Simulation summary

Crystal; System; Method; Remark; Result
H-covered Ru(0001) (θ = 1 ML, fcc sites); "C atom (bonded to 3 H and N; one of 2 alike) of intact adsorbed 1,3-dimethylimidazol-2-ylidene, θ = 0.99 nm⁻²"; PBEsol ΔSCF on r2SCAN+rVV10 geometries; "its lab check passed, but had no case like this; at best metastable, as a reacted form is lower; the hole is probably overscreened in this small cell"; carbon 1s electron binding energy below the Fermi level after calibration against a single experimental peak 286.12 eV
InGaZnO4 (amorphous, bare surface); "C atom (bonded to H and 2 C; one of 3 alike) of intact adsorbed pyridine, θ = 0.86 nm⁻²"; PBEsol ΔSCF on r2SCAN+rVV10 geometries; "its lab check passed, but had no case like this; one small patch, and a learned potential made the glass"; C 1s XPS peak position on a binding-energy scale zeroed at the adsorbate-free surface's vacuum level and calibrated with one measured line 291.45 eV